| compound | symmetry | system | theory | remark | lowest frequency of resonant phonon scattering, identified from phase shifts, sharp or broad [THz] |
|---|---|---|---|---|---|
| β-CSi | - | Sc_C, +1 charge state, Sc relaxes to an interstitial-like position next to the vacated site | PBEsol (partly with r2SCAN force constants) + T-matrix | not checked against measurements; the defect's scattering is probably a little low; a charged defect's resonance can depend on the cell's size; from a small supercell, whose images affect the defect strongly | 5.8 |
| ZnTe | F-43m | N on Te's site, charge -1 | r2SCAN + T-matrix | not checked against measurements; the defect's scattering is probably a little low; a charged defect's resonance can depend on the cell's size | 2.4 |
| AlN | - | Cr_Al, charge state -1, 4 unpaired electrons | r2SCAN + T-matrix | not checked against measurements; the defect's scattering is probably a little low; a charged defect's resonance can depend on the cell's size; leaves out scattering by the defect's spin or reorientation | 3.4 |
| AsIn | - | Au_In, neutral charge state, spin magnetic moment 2 μB | PBEsol (partly with r2SCAN force constants) + T-matrix | not checked against measurements; leaves out scattering by the defect's spin or reorientation; from a small supercell, whose images affect the defect strongly; the host's gap nearly or wholly closes in this functional | 1.1 |
| beta-N4Si3 | P6_3/m | Ga_Si, q = -1 | r2SCAN + T-matrix | not checked against measurements; the defect's scattering is probably a little low; a charged defect's resonance can depend on the cell's size; this method makes the pure crystal's conductivity far too high | 5.2 |
| AsGa | - | Sr_Ga, net charge -1, off-centre Sr in the optimised geometry | r2SCAN + T-matrix | not checked against measurements; the defect's scattering is probably a little low; a charged defect's resonance can depend on the cell's size; rough, as an atom is too loosely held to be harmonic | 1.0 |
| α-Al2O3 | R-3c | Na on Al's site, charge -2 | HSE06 (partly with r2SCAN force constants) + T-matrix | not checked against measurements; the defect's scattering is probably a little low; a charged defect's resonance can depend on the cell's size | 7.4 |
| diamond (C) | - | Li_C, neutral charge state, spin magnetic moment 3 μB | r2SCAN + T-matrix | not checked against measurements; leaves out scattering by the defect's spin or reorientation; rough, as an atom is too loosely held to be harmonic | 3.0 |
| wurtzite GaN | P63mc | Pt on Ga's site, neutral, 3 unpaired electrons | PBEsol (partly with r2SCAN force constants) + T-matrix | not checked against measurements; leaves out scattering by the defect's spin or reorientation | 1.9 |
| cubic AsB | F-43m | Cr_B, charge state +1, 2 unpaired electrons | HSE06 (partly with r2SCAN force constants) + T-matrix | not checked against measurements; leaves out scattering by the defect's spin or reorientation; from a small supercell, whose images affect the defect strongly | 2.7 |
| β-Ga2O3 | C2/m | Se on O's site, threefold (two octahedral Ga neighbors) O site, charge +2, Se relaxed off the site | PBEsol (partly with r2SCAN force constants) + T-matrix | not checked against measurements; the defect's scattering is probably a little low; a charged defect's resonance can depend on the cell's size | 1.9 |
| AlSb | - | V_Al, q = -3 | r2SCAN + T-matrix | not checked against measurements; the defect's scattering is probably a little low; a charged defect's resonance can depend on the cell's size; the change in the bonds probably reaches beyond the atoms calculated; a lower structure may have been missed; this charge state may not be the stable one | 2.6 |
| rutile GeO2 | P4_2/mnm | C_O, -1 charge state with 1 unpaired e⁻ | PBEsol (partly with r2SCAN force constants) + T-matrix | not checked against measurements; the defect's scattering is probably a little low; a charged defect's resonance can depend on the cell's size; leaves out scattering by the defect's spin or reorientation | 5.8 |
| diamond cubic Si | Fd-3m | interstitial Ni, neutral | HSE06 (partly with r2SCAN force constants) + T-matrix | not checked against measurements; rough, as an atom is too loosely held to be harmonic | 1.1 |
| zinc-blende BP | F-43m | interstitial N, charge +1 | r2SCAN + T-matrix | not checked against measurements | 6.2 |
| ZnInGaO4 | R3m | Ce on In's site, ordered model, charge +1 | PBEsol (partly with r2SCAN force constants) + T-matrix | not checked against measurements; the defect's scattering is probably a little low; a charged defect's resonance can depend on the cell's size; the real, disordered material conducts heat much less well | 2.3 |
| OZn | - | H_i, q = +1 | r2SCAN + T-matrix | not checked against measurements; the defect's scattering is probably a little low; a charged defect's resonance can depend on the cell's size; rough, as an atom is too loosely held to be harmonic | 1.6 |